formula & case & method & remark & log10(k/s⁻¹) from the adsorbed state at 250 °C \\
\hline
m-HfO$_{2}$($\bar{1}$11) with surface hydroxyls present as bridging OH (2.3 nm⁻²) and terminal OH (2.3 nm⁻²) & reaction HfCp(NMe2)3 → Hf(C5H5)(NMe2)2* + NMe2* (HfCp(NMe2)3 = (cyclopentadienyl)tris(dimethylamido)hafnium), at a gas pressure of 10 Pa, in a 1.31 nm² simulation cell & transition-state theory on ωB97M-V//r2SCAN+rVV10 & r2SCAN+rVV10 missed its lab check on sticking probabilities; with estimated vibrations & 8.5 \\